DFT results

r²SCAN ΔSCF predicts that nitrogen at the sulfur position complexed with tantalum at the tungsten position in tungstenite (WS2) (space group P63/mmc, #194) (2H polytype, at the measured lattice, charge 0, atom: Ta with 1 N at 2.03 Å and 5 S at 2.45 to 2.48 Å, part of the defect) (remark: such values missed their lab check, which had only other elements; the frozen core may make Ta's shifts 10 to 20% too large) has a Ta 4f BE shift referenced to the tantalum-on-tungsten defect with charge -1 of 0.43 eV, a Ta 4f BE shift due to initial-state effects, relative to the Ta-on-W defect at q = -1 of 0.48 eV and a core-hole screening contribution to the Ta 4f binding-energy shift with respect to substitutional Ta_W with charge -1 of -0.05 eV.

RPBE + defect scattering theory gives interstitial O next to a vacancy of Zr in ZrAl (space group Cmcm) (remark: not checked against measurements; only metastable, as the same atoms are lower as a pair) a Tr(Δρ0)/(3c) (c → 0) of 51.7 μΩ cm per at.%.

r²SCAN with HSE06 band edges gives interstitial gold in HfZrO4 (space group Cmmm, #65) (remark: a lower state may be missing; spin-orbit coupling matters here, and is left out; less sure for a partly filled d or f shell; the carriers may be the host's own; the host's gap may be too narrow) a (+3/+1) charge transition level above the VBM of 1.77 eV, a (+3/+1) charge transition level below the CBM of 3.53 eV, a (+1/−1) charge transition level above the VBM of 3.61 eV and a (+1/−1) charge transition level below the CBM of 1.69 eV.

HSE06 predicts that an indium substitutional complexed with a nitrogen substitutional in Ge (spin magnetic moments of 0 and 1 μB in charge states 0 and -1, respectively) (remark: depends on the cell's size; such energies were too low in their lab check) has an Eem for electron capture at q = 0 (vertical, if radiative) of 0.09 eV, an E_opt (vertical), electron photoionization to the conduction band from charge -1 of 0.15 eV, a photon energy of vertical emission on hole capture at charge -1, if radiative of 0.64 eV and a vertical hole photoionization energy of the defect in charge state 0 of 0.70 eV.

HSE06 on r²SCAN geometries gives Zn2SnO4 (P4122) doped with 1.5×10^21 cm^-3 Sb on Sn sites (12.5% substitution) (periodic dopants in the neutral charge state, lattice vectors of the r2SCAN-relaxed undoped host, spin-orbit effects omitted) (remark: this method missed its lab check) a calculated bandgap shift of the undoped host with the same number of added electrons and a uniform compensating background of -0.165 eV, an increase in the optical gap ΔEg,opt (undoped host, equal electron density in jellium) of 1.274 eV, an optical effective mass of the undoped host with the same number of electrons added in a jellium background of 0.440 mₑ and an intraband plasma frequency of the pure host at equal electron doping with a homogeneous neutralizing background of 2.20 eV.

rev-vdW-DF2//r²SCAN+rVV10 gives the removal of one surface atom as Ru(g) on Ru(10-10) surface carrying 6.5 adsorbed fluorine atoms per nm², with no termination before adsorption (simulation cell with a 0.92 nm² cross-section parallel to the surface) (remark: not checked against measurements; an upper bound; its electronic state is in doubt; r2SCAN+rVV10's magnetism here may be an artefact) a ΔE_rem (minimum over sites found, any ligands supplied by the surface) of 7.79 eV.

HISS gives interstitial hydrogen in 2H-WSe2 (spin magnetic moments of 0 and 1 μB in charge states +1 and 0, respectively) (remark: such values missed their lab check) a relaxation energy in charge state +1, from the equilibrium geometry of charge state 0 of 0.44 eV, a mean number of phonons emitted (Huang–Rhys factor) on relaxing in charge state +1 from the charge 0 geometry of 25, an effective harmonic phonon energy of the q = +1 potential energy curve in the +1/0 configuration coordinate diagram of 17 meV, a relaxation energy in charge state 0, from the equilibrium geometry of charge state +1 of 0.31 eV, a mean number of phonons emitted (Huang–Rhys factor) on relaxing in charge state 0 from the charge +1 geometry of 23 and an effective harmonic phonon energy of the q = 0 potential energy curve in the +1/0 configuration coordinate diagram of 14 meV.

harmonic transition-state theory on RPBE//rev-vdW-DF2 gives the reaction Sc(cyclo[C(CH2)CHCHCHCH])* → Sc* + cyclo[C(CH2)CHCHCHCH]* on Sc/Si-terminated ScSi(010) (axes c < a < b) a lg(k_fwd/s⁻¹) at 200 °C of -6.9, a lg(k_fwd/s⁻¹) at 300 °C of -3.5, a lg(k_fwd/s⁻¹) at 400 °C of -1.1 and a common logarithm of the rate constant of the back reaction in s⁻¹ per site, at 300 °C and unit coverages of 6.1.